{"compound": "ClCo2F3", "space_group": "C2/m", "method": "r2SCAN+U+rVV10", "total magnetic moment per atom [μ_B/atom]": 0.0}
{"compound": "Ba5I5Tl", "space_group": "C2/m", "method": "r2SCAN+rVV10", "bare plasma frequency ωpl [eV]": 0.66, "rms Fermi velocity ⟨v_F²⟩^(1/2) [×10⁵ m/s]": 2.04, "product of electrical resistivity ρ and carrier mean free path λ [×10⁻¹⁶ Ω m²]": 253, "min. plasma freq. [eV]": 0.61, "largest intraband plasma frequency [eV]": 0.70, "ρλ along the most favorable axis [×10⁻¹⁶ Ω m²]": 222}
{"compound": "TlEuMo2O8", "space_group": "P4/nnc", "method": "DFT (r2SCAN)", "n-type DOS effective mass [m₀]": 2.9, "effective density of states in the conduction band at 300 K [per cm³]": 1.3e+20, "energy separation to the next conduction band of the same spin [eV]": 0.03, "energy offset to the CBM of the other spin channel [eV]": 3.27, "hole effective mass [m₀]": 3.5, "hole DOS mass mdh [m₀]": 4.2}
{"compound": "Ga2LaPd2", "space_group": "I4/mmm", "method": "DFT (r2SCAN)", "G-modulus [GPa]": 20.9, "Young's modulus [GPa]": 58.5, "Poisson's ratio": 0.40, "ρ [g/cm³]": 8.27, "bulk modulus −V(∂P/∂V) [GPa]": 99.3, "universal anisotropy index A^U": 0.70}
{"compound": "Ru5Sc4Ta", "space_group": "P4/mmm", "method": "DFT (r2SCAN)", "bare plasma frequency ωpl [eV]": 5.65, "rms Fermi velocity ⟨v_F²⟩^(1/2) [×10⁵ m/s]": 6.45, "product of electrical resistivity ρ and carrier mean free path λ [×10⁻¹⁶ Ω m²]": 10.6, "min. plasma freq. [eV]": 4.73, "largest intraband plasma frequency [eV]": 6.06, "ρλ along the most favorable axis [×10⁻¹⁶ Ω m²]": 9.49}
{"compound": "Sb2Sn2Y5", "space_group": "Cmce", "method": "r2SCAN+rVV10", "ρλ along the worst axis [×10⁻¹⁶ Ω m²]": 92.9, "spin polarization of the current [%]": 22}
{"compound": "ordered La2BiSb0.5P0.5", "space_group": "P2/m", "method": "r2SCAN+rVV10", "C44 [GPa]": 49.0, "C55 [GPa]": 49.1, "C66 [GPa]": 35.5, "C15 [GPa]": -18.2, "C25 [GPa]": 18.2, "C35 [GPa]": 0.2}
{"compound": "Mg3Ni4Sc", "space_group": "P4/mmm", "method": "DFT (r2SCAN)", "DOS at the Fermi level [per eV per atom]": 0.44}
{"compound": "InNb3Ta", "space_group": "C2/m", "method": "DFT (r2SCAN)", "mean atoms-in-molecules (AIM) basin volume for Ta [Å³]": 18.8, "mean atoms-in-molecules (AIM) basin volume for Nb [Å³]": 17.9, "mean atoms-in-molecules (AIM) basin volume for In [Å³]": 21.1}
{"compound": "CrH6K3O6", "space_group": "R-3c", "method": "r2SCAN+U", "distance to the convex hull [meV/atom]": 0.0, "ρ [g/cm³]": 2.49}
{"compound": "Ag5Au5Al2", "space_group": "C2/m", "method": "DFT (r2SCAN)", "avg. Im ε_inter for λ from 800 to 2500 nm": 44}
{"compound": "Au6PdTi", "space_group": "C2/m", "method": "DFT (r2SCAN)", "calculated bandgap [eV]": 0.0}
{"compound": "Cs2EuBr2Cl2", "space_group": "I4/mmm", "method": "r2SCAN+rVV10", "ab-plane effective electron mass [m₀]": 0.41, "electron effective mass along the c axis [m₀]": 1.2}
{"compound": "AuBaLiSe2", "space_group": "Cmme", "method": "r2SCAN+rVV10", "distance to the convex hull [meV/atom]": 37, "cohesive energy [eV/atom]": 3.98, "ρ [g/cm³]": 6.69, "SOC-corrected formation energy [eV/atom]": -1.357}
{"compound": "Co5NbTi4", "space_group": "P4/mmm", "method": "DFT (r2SCAN)", "G-modulus [GPa]": 84.9, "Young's modulus [GPa]": 218, "Poisson's ratio": 0.28, "ρ [g/cm³]": 7.07, "bulk modulus −V(∂P/∂V) [GPa]": 166, "universal anisotropy index A^U": 0.02}
{"compound": "SbU", "space_group": "Pm-3m", "method": "r2SCAN+rVV10", "absorption cross section per unit volume of a small sphere in water from 400 to 700 nm [μm²/μm³]": 13, "absorption cross section per unit volume of a small sphere in water from 700 to 1350 nm [μm²/μm³]": 4.2}
{"compound": "AlCaCu2Si", "space_group": "Imm2", "method": "DFT (r2SCAN)", "wavelength at the reflectance minimum [nm]": 490, "reflectance at the dip minimum [%]": 44}
{"compound": "MnPd6Zn3", "space_group": "P21/m", "method": "DFT (r2SCAN)", "maximum spin moment within an atomic sphere [Bohr magnetons]": 4.21}
{"compound": "Gd5O12Tc2", "space_group": "C2/m", "method": "hybrid DFT (HSE06)", "calculated bandgap [eV]": 1.2}
{"compound": "BeCsH4Li", "space_group": "P21/m", "method": "r2SCAN shifted to the HSE06 gap", "lowest photon energy with direct absorption coefficient α_dir ≥ 1 μm⁻¹ [eV]": 5.55, "calculated E_onset − Eg [eV]": 0.31, "lowest photon energy with direct absorption coefficient α_dir ≥ 10 μm⁻¹ [eV]": 5.89, "direct-transition absorption coefficient α(589 nm) [per μm]": 0.00, "ideal solar cell efficiency η (thickness L = 0.5 μm, direct absorption) [%]": 0.0}
{"compound": "Al4BaGa3", "space_group": "P4/mmm", "method": "DFT (r2SCAN)", "ρλ along the worst axis [×10⁻¹⁶ Ω m²]": 63.9}
{"compound": "Tl3Ce2PaS6", "space_group": "C2/m", "method": "r2SCAN+rVV10", "total magnetic moment per atom [μ_B/atom]": 0.3}
{"compound": "Cl3IK2Pt", "space_group": "Amm2", "method": "hybrid DFT (HSE06)", "calculated bandgap [eV]": 2.3}
{"compound": "Ag7Pd", "space_group": "Fm-3m", "method": "DFT (r2SCAN)", "absorption cross section per unit volume of a small sphere in water from 400 to 700 nm [μm²/μm³]": 36, "absorption cross section per unit volume of a small sphere in water from 700 to 1350 nm [μm²/μm³]": 1.7}
{"compound": "H12K2Pd3Pu", "space_group": "R-3m", "method": "DFT (r2SCAN)", "V/N [A^3/atom]": 12}
{"compound": "SmNi4Si", "space_group": "Cmmm", "method": "DFT (r2SCAN)", "width of the hyperbolic frequency range [eV]": 0.00, "avg. Im ε_inter for λ from 800 to 2500 nm": 49}
{"compound": "ordered K0.5Na0.5SH", "space_group": "C2/m", "method": "r2SCAN+rVV10", "magnitude of e²qQ/h at the Na site [MHz]": 1.09, "highest pure quadrupole resonance frequency of sodium [MHz]": 0.550, "EFG Vzz (H) [×10²¹ V/m²]": 2.16, "η of the EFG at H": 0.01, "magnitude of e²qQ/h at the H site [MHz]": 0.149, "highest pure quadrupole resonance frequency of hydrogen [MHz]": 0.112}
{"compound": "BiPd8Sn2", "space_group": "C2/m", "method": "DFT (r2SCAN)", "electronic density of states N(EF) with SO coupling [per eV per atom]": 0.41}
{"compound": "CaAsO3", "space_group": "Cmcm", "method": "DFT (r2SCAN)", "absorption cross section per unit volume of a small sphere in water from 400 to 700 nm [μm²/μm³]": 35, "absorption cross section per unit volume of a small sphere in water from 700 to 1350 nm [μm²/μm³]": 0.34}
{"compound": "Br2ClTl3", "space_group": "Immm", "method": "r2SCAN+rVV10 shifted to the HSE06 gap", "lowest photon energy with direct absorption coefficient α_dir ≥ 1 μm⁻¹ [eV]": 2.82, "calculated E_onset − Eg [eV]": 0.03, "lowest photon energy with direct absorption coefficient α_dir ≥ 10 μm⁻¹ [eV]": 3.81, "direct-transition absorption coefficient α(589 nm) [per μm]": 0.00, "ideal solar cell efficiency η (thickness L = 0.5 μm, direct absorption) [%]": 6.5}
{"compound": "Cl8Ga3Rb", "space_group": "C2/m", "method": "r2SCAN+rVV10", "V/N [A^3/atom]": 30}
{"compound": "Cr2N6Sr5", "space_group": "C2/c", "method": "DFT (r2SCAN)", "mean atoms-in-molecules (AIM) basin volume for Sr [Å³]": 18.7, "mean atoms-in-molecules (AIM) basin volume for Cr [Å³]": 8.8, "mean atoms-in-molecules (AIM) basin volume for N [Å³]": 18.4}